| crystal | space group | system | functional | remark | result |
|---|---|---|---|---|---|
| WMo2S2Se2Te2 | P3m1 | -1% biaxial strain in the (0001) plane | PET-OMat-S+D3(BJ) (machine-learned potential) | - | strain energy 2.905 meV per atom; ⟨σ_∥⟩ (tension positive) -2.282 GPa |
| BaMgCu | P4/nmm | -2% biaxial strain in the (001) plane | PET-OMAD-S (machine-learned potential) | - | strain energy 3.666 meV per atom; ⟨σ_∥⟩ (tension positive) -1.019 GPa |
| LaAu₂Li₂ | I4/mmm | +0.8% biaxial strain in the (001) plane | CHGNet 0.3.0 (machine-learned potential) | doubtful: it relaxed to a cell whose proportions differ from the given one's by over 8% | strain energy 0.506 meV per atom; ⟨σ_∥⟩ (tension positive) 0.485 GPa |
| Ge₂Sn₄Se₅Te | P3m1 | +4.5% shear strain between [1-100] and [11-20] | N12 | - | strain energy 4.668 meV per atom; shear stress 1.230 GPa |